Simulation summary

tetragonal Bi2In9Mg (space group P4/mmm, #123)
functional: r2SCAN meta-GGA
ε2 at 3 eV excluding the intraband (Drude) term: 7.3
ε2 at 5 eV excluding the intraband (Drude) term: 1.5

rhombohedral NiRh2Y (space group R-3m, #166)
functional: r2SCAN meta-GGA
ε2 at 0.5 eV excluding the intraband (Drude) term: 95
ε2 at 0.75 eV excluding the intraband (Drude) term: 80
ε2 at 1 eV excluding the intraband (Drude) term: 67
ε2 at 1.25 eV excluding the intraband (Drude) term: 53
ε2 at 1.5 eV excluding the intraband (Drude) term: 39
ε2 at 2 eV excluding the intraband (Drude) term: 24

monoclinic SbSe3Si2Y6 (space group C2/m, #12)
functional: r2SCAN+rVV10
ε2 at 0.5 eV excluding the intraband (Drude) term: 0.68
ε2 at 0.75 eV excluding the intraband (Drude) term: 1.0
ε2 at 1 eV excluding the intraband (Drude) term: 4.1
ε2 at 1.25 eV excluding the intraband (Drude) term: 8.5
ε2 at 1.5 eV excluding the intraband (Drude) term: 11
ε2 at 2 eV excluding the intraband (Drude) term: 9.6

Sn3Se2S (space group Immm)
functional: r2SCAN+rVV10
ε2 at 0.5 eV excluding the intraband (Drude) term: 21
ε2 at 0.75 eV excluding the intraband (Drude) term: 17
ε2 at 1 eV excluding the intraband (Drude) term: 19
ε2 at 1.25 eV excluding the intraband (Drude) term: 23
ε2 at 1.5 eV excluding the intraband (Drude) term: 26
ε2 at 2 eV excluding the intraband (Drude) term: 37

tetragonal AlSnTi2 (space group P4/mmm, #123)
functional: r2SCAN meta-GGA
ε2 at 0.5 eV excluding the intraband (Drude) term: 76
ε2 at 0.75 eV excluding the intraband (Drude) term: 43
ε2 at 1 eV excluding the intraband (Drude) term: 28
ε2 at 1.25 eV excluding the intraband (Drude) term: 23
ε2 at 1.5 eV excluding the intraband (Drude) term: 18
ε2 at 2 eV excluding the intraband (Drude) term: 14

cubic Fe4NbPd (space group F-43m, #216)
functional: r2SCAN meta-GGA
ε2 at 0.5 eV excluding the intraband (Drude) term: 90
ε2 at 0.75 eV excluding the intraband (Drude) term: 76
ε2 at 1 eV excluding the intraband (Drude) term: 56
ε2 at 1.25 eV excluding the intraband (Drude) term: 47
ε2 at 1.5 eV excluding the intraband (Drude) term: 40
ε2 at 2 eV excluding the intraband (Drude) term: 28

Hf5Ru6Sb (space group Immm)
functional: r2SCAN meta-GGA
ε2 at 3 eV excluding the intraband (Drude) term: 19
ε2 at 5 eV excluding the intraband (Drude) term: 15

cubic Cu3Se4Zr (space group P-43m, #215)
functional: r2SCAN meta-GGA
ε2 at 0.5 eV excluding the intraband (Drude) term: 12
ε2 at 0.75 eV excluding the intraband (Drude) term: 4.0
ε2 at 1 eV excluding the intraband (Drude) term: 2.6
ε2 at 1.25 eV excluding the intraband (Drude) term: 2.6
ε2 at 1.5 eV excluding the intraband (Drude) term: 1.3
ε2 at 2 eV excluding the intraband (Drude) term: 1.4